formula; space group; system; theory; result
TlCuF6; Fm-3m; (100) surface; r2SCAN meta-GGA; surface energy 0.57 J/m2
NaLi3Hg2O4(111) slab; C222, orthorhombic; -; r2SCAN meta-GGA; surface energy 0.29 J/m2
InSi; P-43n, cubic; -; r2SCAN meta-GGA; formation energy 0.38 eV/atom
ScZr2NbFe8; P-4m2; (101) surface; r2SCAN+rVV10; surface energy 2.72 J/m2